Formula & Symmetry & Case & Functional & Remark & Surface energy [J/m²] & lab value \\
\hline
Ni3Sn2Sb2 & C2/m & (001) surface, 15.1 Å film & PBE & doubtful: it includes the strain energy of another functional's geometry & 0.63 & - \\
GaAl2 & C2/m & (100) surface, 7.0 Å film & SevenNet-l3i5 (machine-learned potential) & - & 0.44 & - \\
FeB-type TiSi & Pnma & (100) surface, 9.6 Å film & LDA & - & 2.73 & - \\
Co2GeSi & P21 & (001) surface, 9.0 Å film & PET-OMat-S (machine-learned potential) & - & 1.73 & - \\
wurtzite CdS (10-10) surface & No. 186 & 3.6 Å thin film & PBEsol & - & 0.32 & - \\
GaInLi3 (11-20) surface & No. 160 & 11.5 Å thin film & PBEsol & doubtful: it includes the strain energy of another functional's geometry & 0.78 & - \\
NbO (110) surface & No. 221 & 16.8 Å thin film & PBE & doubtful: it includes the strain energy of another functional's geometry & 2.00 & - \\
zinc-blende GaP & F-43m & (110) surface, 7.7 Å film & PW91 & - & 0.74 & surface energy = 0.94 J/m² ((110) face, fracture energy, fracture experiments) \\
fluorite-type BaCl2 (111) surface & - & 4.2 Å thin film & LDA & - & 0.28 & - \\
InAg (100) surface & No. 12 & 11.9 Å thin film & optB88-vdW & doubtful: it includes the strain energy of another functional's geometry & 0.53 & - \\
NiPdPtCo (110) surface & No. 99 & 7.5 Å thin film & EAM (force field) & - & 2.11 & - \\
B20 MnGe (001) surface & - & 7.1 Å thin film & LDA & doubtful: it includes the strain energy of another functional's geometry & 1.86 & - \\
MnP-type PtSi (100) surface & - & 11.2 Å thin film & PBE & doubtful: it includes the strain energy of another functional's geometry & 1.50 & - \\
ZnCd2SeTe2 (010) surface & No. 44 & 6.6 Å thin film & LDA & doubtful: it includes the strain energy of another functional's geometry & 0.41 & - \\
ordered Cd0.5Hg0.5Te (11-20) surface & No. 156 & 9.2 Å thin film & PBEsol+D3(BJ) & doubtful: it includes the strain energy of another functional's geometry & 0.40 & - \\
Ni2PAs & P-6m2 & (11-20) surface, 7.0 Å film & LDA & - & 1.40 & - \\
Al2CuAg2 (010) surface & No. 71 & 3.9 Å thin film & SevenNet-l3i5 (machine-learned potential) & - & 1.13 & - \\
rhombohedral Bi (11-20) surface & - & 11.5 Å thin film & LDA & doubtful: it includes the strain energy of another functional's geometry & 0.54 & Bi (phase not stated): mean surface energy = 0.55 J/m² (523 K) \\
ordered Ge0.5Si0.5O2 (100) surface & No. 113 & 8.6 Å thin film & PBEsol+D3 & doubtful: it includes the strain energy of another functional's geometry & 1.46 & - \\
FeCo (10-10) surface & No. 166 & 4.3 Å thin film & PBEsol & - & 2.77 & - \\
hexagonal Rb3Sb & P63/mmc & (0001) surface, 5.6 Å film & revPBE+D3(BJ) & doubtful: it includes the strain energy of another functional's geometry & 0.25 & - \\
ZrNbCN & P3m1 & (11-20) surface, 4.7 Å film & PBE & doubtful: it includes the strain energy of another functional's geometry & 3.03 & - \\
NiAs-type NiTe (11-20) surface & No. 194 & 4.0 Å thin film & SevenNet-l3i5 (machine-learned potential) & - & 0.30 & - \\
MnNaP (100) surface & No. 129 & 7.4 Å thin film & PBE & doubtful: it includes the strain energy of another functional's geometry & 0.95 & - \\